Computed values

* Sc8C2N3 (space group C2/m): r2SCAN meta-GGA largest atomic moment 0.13 μB, magnetisation 0.15 T, size of the spin polarisation at Fermi level 15 %, lead of parallel spins over the best other order 13 meV per magnetic atom
* Fe3Pd8 (space group I4/mmm): r2SCAN meta-GGA largest atomic moment 3.36 μB, magnetisation 0.90 T, size of the spin polarisation at Fermi level 53 %, lead of parallel spins over the best other order 4 meV per magnetic atom
* Bi2NiO6 (space group P42/mnm): r2SCAN meta-GGA largest atomic moment 1.59 μB, magnetisation 0.00 T, lead of parallel spins over the best other order -17 meV per magnetic atom
* Ca3Mg2Fe(CO3)6 (space group P-1): r2SCAN+U largest atomic moment 3.48 μB, magnetisation 0.00 T, lead of parallel spins over the best other order -1 meV per magnetic atom
* GaV3O8 (space group Cm): r2SCAN+rVV10 (remark: the magnetic order is undecided) largest atomic moment 0.70 μB, magnetisation 0.17 T, lead of parallel spins over the best other order 1 meV per magnetic atom
* Y12Ni6Cd (space group Im-3): r2SCAN meta-GGA (remark: the magnetic order is undecided) largest atomic moment 0.08 μB, magnetisation 0.05 T, size of the spin polarisation at Fermi level 3 %
* Mn3(BO3)2 (space group Pnnm): r2SCAN meta-GGA largest atomic moment 4.20 μB, magnetisation 0.00 T, lead of parallel spins over the best other order -35 meV per magnetic atom
* GdO(NO3) (space group Aem2): HSE06 hybrid DFT largest atomic moment 6.86 μB, magnetisation 0.00 T, lead of parallel spins over the best other order -2 meV per magnetic atom
* Sr2GdCu2TaO8 (space group I4/mcm): r2SCAN+U largest atomic moment 6.88 μB, magnetisation 0.00 T, lead of parallel spins over the best other order -121 meV per magnetic atom
* Co3Ir5 (space group C2/c): r2SCAN meta-GGA largest atomic moment 2.07 μB, magnetisation 0.83 T, size of the spin polarisation at Fermi level 12 %, lead of parallel spins over the best other order 28 meV per magnetic atom
* Bi2Fe2Al2O9 (space group Pbam): r2SCAN+U largest atomic moment 3.97 μB, magnetisation 0.00 T, lead of parallel spins over the best other order -15 meV per magnetic atom
* Fe7Ni2 (space group Fmmm): r2SCAN meta-GGA largest atomic moment 2.97 μB, magnetisation 2.34 T, size of the spin polarisation at Fermi level 62 %, lead of parallel spins over the best other order 97 meV per magnetic atom